Within r²SCAN on HSE06 geometries, Ga on Ge's site next to a vacancy of O in rutile GeO2 (P42/mnm) (charge 0, spin 1/2, about Cs symmetry, nucleus: O with 3 Ge at 1.85 to 1.94 Å, 3.32 Å from the atom with the most spin, mean of 2 alike) (remark: this charge is never the stable one; in a test radical the isotropic part was over 25% off the all-electron value) is found to have an a_iso(¹⁷O) of -19.8 MHz and a ¹⁷O dipolar hyperfine coupling T (A∥ = a_iso + 2T) of -3.38 MHz. Zr on Hf's site next to interstitial N in monoclinic HfO2 (P21/c) (charge +2, spin 1/2, about C1 symmetry, nucleus: O with 1 N at 1.36 Å and 3 Hf at 2.24 to 2.43 Å, 1.36 Å from the atom with the most spin) was studied in HSE, where its a_iso(¹⁷O) equals -14.4 MHz, its ¹⁷O dipolar hyperfine coupling T (A∥ = a_iso + 2T) equals -22.0 MHz, its ¹⁷O NQCC equals -11.9 MHz, its EFG asymmetry parameter η equals 0.39, its local spin population from Voronoi analysis equals 0.113 electrons and its site-projected net spin of s character (PAW sphere) equals 0.002 electrons. A S_O-Zr_Si pair in α-quartz silicon dioxide (charge +3, spin 1/2, about C1 symmetry, nucleus: O with 2 Si at 1.62 to 1.63 Å, 2.77 Å from the atom with the most spin) was studied in PBEsol on HSE06 geometries, where its a_iso(¹⁷O) equals -17.7 MHz, its ¹⁷O dipolar hyperfine coupling T (A∥ = a_iso + 2T) equals -7.61 MHz, its ¹⁷O NQCC equals -4.90 MHz and its local spin population from Voronoi analysis equals 0.051 electrons. A Li_Ga-V_O pair in β-gallium(III) oxide (C2/m, no. 12) (charge -1, spin 1/2, on the O site with 3 Ga at a mean 1.91 Å and the Ga site with 6 O at a mean 2.00 Å, about C1 symmetry, nucleus: O with 3 Ga at 1.85 to 1.91 Å, 3.45 Å from the atom with the most spin) was studied in DD-PBE0 on HSE06 geometries (remark: this charge is never the stable one), where its a_iso(¹⁷O) equals -14.2 MHz, its ¹⁷O dipolar hyperfine coupling T (A∥ = a_iso + 2T) equals -2.23 MHz, its ¹⁷O NQCC equals 6.87 MHz and its local spin population from Voronoi analysis equals 0.018 electrons.